1. intermetallic TiRe [Cmmm], (010) facet, film thickness 4.6 Å: GGA-PBE average nearest-neighbor distance ⟨dNN⟩ 2.598 Å, separation of the film's two opposite outermost atomic planes 2.330 Å, shortest interatomic contact 2.532 Å
2. HfZrCN [P3m1], (11-20) facet, film thickness 6.4 Å: GGA-PBEsol D(E) averaged from about 0.2 eV below to about 0.2 eV above EF 0.533 states/eV per atom
3. Ag2SnTe3 (silver tin telluride) [Imm2], (100) facet, film thickness 4.6 Å: GGA-PBEsol average nearest-neighbor distance ⟨dNN⟩ 2.682 Å, separation of the film's two opposite outermost atomic planes 2.979 Å, shortest interatomic contact 2.681 Å
4. W2Mo2Se7Te [P3m1], neutral tungsten antisite on the molybdenum site (W_Mo) (next to 3 Se and 3 Te), 36-atom host supercell: HSE06@PBE theoretical widest band gap in the vicinity of the Fermi level 1.105 eV, theoretical energy gap between occupied and unoccupied states 1.105 eV
5. Pb6SSe5 [C2/m], (010) surface, 19.7 Å film: GGA-PBE average nearest-neighbor distance ⟨dNN⟩ 2.967 Å, separation of the film's two opposite outermost atomic planes 17.48 Å, shortest interatomic contact 2.801 Å
6. Ti3Se4 (titanium selenide) [P6_3/m], (0001) facet, film thickness 8.9 Å: GGA-PBE average nearest-neighbor distance ⟨dNN⟩ 2.501 Å, separation of the film's two opposite outermost atomic planes 7.944 Å, shortest interatomic contact 2.432 Å
7. ordered ZnSe0.5S0.5 [Pmn2_1]: GGA-PBEsol volume per atom 20.8 Å^3/atom
8. PbO (lead oxide) [Pmn2_1], 2D sheet, layer count 2: PBE+D3(BJ) valence band maximum below the vacuum level 4.61 eV
9. rutile VO2, (100) facet, film thickness 11.5 Å: r²SCAN D(E) averaged from about 0.2 eV below to about 0.2 eV above EF 0.341 states/eV per atom, spin polarization around the Fermi energy 100 %, largest atomic spin magnetic moment 1.085 Bohr magnetons
10. YSc2Al3N6 (yttrium scandium aluminum nitride) [Cm], neutral missing aluminum atom (V_Al) (6-fold site), 24-atom host supercell: HSE (remark: doubtful) theoretical widest band gap in the vicinity of the Fermi level 1.410 eV
11. ordered Ga0.5Al0.5P [P3m1], (11-20) facet, film thickness 5.7 Å: SCAN (remark: doubtful: it includes the strain energy of another functional's geometry) surface energy σ 0.96 J/m2
12. CaCd2C3N6 [C2/m]: r²SCAN unit-cell parameter a 6.218 Å, unit-cell parameter b 10.76 Å, c 5.324 Å, D_calc 3.896 g/cc, average nearest-neighbor distance ⟨dNN⟩ 1.523 Å, conventional unit-cell parameter β 112.8 degrees